crystal; system; method; remark; d_min(F_ads-Ru_surf) [Å]; d_min(Ti_ads-O_surf) [Å]; largest change in d(Ti–F) from the free to the adsorbed molecule [Å]
TiF4 on O-precovered Ru(0001) (quarter monolayer, hcp hollows, 2×2 periodicity); coverage 0.99 per nm², intact; r²SCAN+rVV10; a bond of the surface opens; 2.09; 1.87; 0.230